{"formula": "Co2Sc3Zr2(001) surface", "sg": "C2/m", "case": "22.3 Å slab", "xc": "LDA", "remark": "doubtful: it includes the strain energy of another functional's geometry", "surface energy σ [J m⁻²]": 1.59}